DFT results

Within the study of adsorption in HSE06 (starting from r2SCAN's structures), the Mg$_3$Pd$_{20}$Si$_6$(111) surface (No. 225) is found to have a HSE06-calculated hydrogen adsorption energy ΔE_H of -0.40 eV.
Within the study of adsorption in HSE06 (starting from r2SCAN's structures), the Bi$_2$GeO$_5$(310) surface (No. 36) is found to have a HSE06-calculated hydrogen adsorption energy ΔE_H of -0.46 eV.
Within the study of adsorption in HSE06 (starting from r2SCAN's structures), the Zr$_4$Ga$_3$Si$_4$(010) surface (No. 63) is found to have a HSE06-calculated hydrogen adsorption energy ΔE_H of 0.06 eV.
Within the study of adsorption in HSE06 (starting from r2SCAN's structures), the (0001) surface of Hf2AuB3 (P-3m1) is found to have a HSE06-calculated hydrogen adsorption energy ΔE_H of 0.11 eV, a CO adsorption energy (HSE06) of -0.42 eV and a HSE06 adsorption energy difference E$_{ads}$(H) − E$_{ads}$(CO) of 0.52 eV.
Within the study of adsorption in HSE06 (starting from r2SCAN's structures), the Hf$_3$Nb$_6$C$_8$(11$\bar{2}$2) surface (No. 162) is found to have a HSE06-calculated hydrogen adsorption energy ΔE_H of -0.65 eV, a HSE06-calculated nitrogen adsorption energy ΔE_N of -1.66 eV and an E$_{ads}$(H) − E$_{ads}$(N) (HSE06) of 1.01 eV.
the silicon carbide(110) surface (No. 108) (slab: large) was studied in the study of adsorption in HSE06 (starting from r2SCAN's structures), where its HSE06-calculated hydrogen adsorption energy ΔE_H equals -1.90 eV.
Within the study of adsorption in HSE06 (starting from r2SCAN's structures), the Hf$_3$Au$_2$C$_2$(0001) surface (No. 166) is found to have a HSE06-calculated hydrogen adsorption energy ΔE_H of 0.27 eV, an OH adsorption energy (HSE06) of 0.38 eV and a HSE06 adsorption energy difference E$_{ads}$(H) − E$_{ads}$(OH) of -0.11 eV.
Within the study of adsorption in HSE06 (starting from r2SCAN's structures), the Rb$_3$AsSe$_4$(001) surface (No. 62) (slab: large) is found to have a HSE06-calculated hydrogen adsorption energy ΔE_H of 0.60 eV.
the NiCuGa$_3$(11$\bar{2}$0) surface (No. 156) was studied in the study of adsorption in HSE06 (starting from r2SCAN's structures), where its HSE06-calculated hydrogen adsorption energy ΔE_H equals -0.17 eV.
the Pd(SeO$_3$)$_2$(0001) surface (No. 147) (slab: large) was studied in the study of adsorption in HSE06 (starting from r2SCAN+rVV10's structures), where its HSE06-calculated hydrogen adsorption energy ΔE_H equals -1.06 eV.
the Zr$_3$TaN$_4$(100) surface (No. 221) was studied in the study of adsorption in HSE06 (starting from r2SCAN's structures), where its HSE06-calculated hydrogen adsorption energy ΔE_H equals -0.71 eV, its HSE06-calculated nitrogen adsorption energy ΔE_N equals 0.22 eV and its E$_{ads}$(H) − E$_{ads}$(N) (HSE06) equals -0.92 eV.
Within the study of adsorption in HSE06 (starting from r2SCAN's structures), the Sc$_3$Hf$_4$TaN$_8$(01$\bar{1}$2) surface (No. 166) (remark: on one of two sides that nearly tie) is found to have a HSE06-calculated hydrogen adsorption energy ΔE_H of -0.62 eV and an E$_{ads}$(H) − E$_{ads}$(N) (HSE06) of -0.42 eV.
The (110) surface of Y6CoV5O24 (F222) was studied in the study of adsorption in HSE06 (starting from r2SCAN's structures), where its HSE06-calculated hydrogen adsorption energy ΔE_H equals -2.85 eV.
the La$_2$Pd$_3$Ga$_5$(101) surface (No. 72) was studied in the study of adsorption in HSE06 (starting from r2SCAN's structures), where its HSE06-calculated hydrogen adsorption energy ΔE_H equals -0.33 eV, its CO adsorption energy (HSE06) equals -0.89 eV and its HSE06 adsorption energy difference E$_{ads}$(H) − E$_{ads}$(CO) equals 0.55 eV.
Within the study of adsorption in HSE06 (starting from r2SCAN's structures), the (100) surface of YGaN2 (Pna21) (slab: large) is found to have a HSE06-calculated hydrogen adsorption energy ΔE_H of -0.57 eV.